First-principles data

## a single S adatom on Ni(100)
RPBE results
nearest-neighbor Ni distance at the lowest-energy site: 2.21 Å
Δz from the clean surface's topmost atom, at the most stable binding site: 1.35 Å
QTAIM (Bader) charge at the minimum-energy site: -0.57 e
abs(m<sub>s</sub>) of the adatom from Hirshfeld partitioning, lowest-energy adsorption site: 0.05 μ_B